First-principles data

Ba2PdLi (R3m) by PET-OMat-S (machine-learned potential) → volume 41 Å³ per atom
Sn₂TaSe₄Te₂ (C2/m, #12), under biaxial strain of -0.5% in the (001) plane by r2SCAN+D3(BJ) → volume 27 Å³ per atom
SrIn₂S₄ (I422, #97) by r2SCAN+D3(BJ)-ATM → mean electron effective mass 0.30 electron masses
CaIn₂O₄ (Fd3̄m, #227) by SevenNet-l3i5+D3(BJ) (machine-learned potential) → longitudinal speed of sound in a polycrystal 5.547 km/s, transverse speed of sound in a polycrystal 2.541 km/s, elastic Debye temperature 349.6 K
MnNb2O6 (C2/m) by WC → largest spin moment on one atom 4.581 μB
SrThBr6 (R-3), +2% biaxial strain in the (0001) plane by r2SCAN → computed smallest direct gap 4.392 eV
InGa₃P₄ (R3m, #160) by r2SCAN → static dielectric constant 12
Cs4SiGeS6 (Cm) by optB88-vdW (remark: doubtful) → mean electron effective mass 1.05 electron masses